Simulation summary

Measurements on Cu3Sn (phase not stated) find a superconducting temperature of 1.31 K.
Task: estimate the anisotropic Eliashberg theory in r2SCAN result for Cu3Sn in P6_3/mmc.
Answer: anisotropic Migdal–Eliashberg critical temperature T_c calculated with r²SCAN 0.0 K